Simulation summary

Compound, Symmetry, Method, Result
TlGeRuO6, No. 149, r²SCAN, largest sphere-integrated spin magnetic moment 1.48 μB
Cs2PaB2O6, No. 166, r²SCAN, largest sphere-integrated spin magnetic moment 0.79 μB
SnCoZr4, No. 124, r²SCAN, largest sphere-integrated spin magnetic moment 0.31 μB
MnInF3, Pm-3m, r2SCAN+U, largest sphere-integrated spin magnetic moment 4.25 μB
MoSn2O6, No. 136, r2SCAN+U, largest sphere-integrated spin magnetic moment 1.13 μB; energy by which the best altermagnetic configuration is favored over the best non-altermagnetic one -2.0 meV per magnetic atom
TiNi4S4, No. 121, r²SCAN, largest sphere-integrated spin magnetic moment 0.34 μB
Zn15Mn2Sc2, No. 166, r²SCAN, largest sphere-integrated spin magnetic moment 3.76 μB
Rb3Ag2MnCl9, P-3m1, r2SCAN+U+rVV10, largest sphere-integrated spin magnetic moment 4.16 μB
RaCo2N2, I4/mcm, r²SCAN, largest sphere-integrated spin magnetic moment 0.70 μB
MnCrVS4, Cm, r²SCAN, largest sphere-integrated spin magnetic moment 3.68 μB
Ag2AuF6, C2/c, r²SCAN, largest sphere-integrated spin magnetic moment 0.30 μB; energy by which the best altermagnetic configuration is favored over the best non-altermagnetic one -3.1 meV per magnetic atom
PuOsB4, Cmmm, r²SCAN, largest sphere-integrated spin magnetic moment 4.29 μB